DFT results

Q: What does r²SCAN+rVV10 give for a surface O atom (bonded to 2 H and Zn; donating an H bond to O; 0.7 Å above the adsorbate-free surface's top heavy atom) beside reacted SiH3(NiPr2) (split into C6H16NSi (on O) and H (on Zn)) on hydroxylated wurtzite ZnO(0001) surface with 5.6 OH per nm² in bridge sites (surface coverage 0.92 nm⁻²) (remark: the slab has an unscreened polarization field; other products may be lower)?
A: The shortest O–H bond is 0.98 Å, the longest O–H bond length is 1.01 Å, the bonded O–Zn distance is 2.09 Å and the H···O hydrogen-bond length (as donor) is 1.63 Å.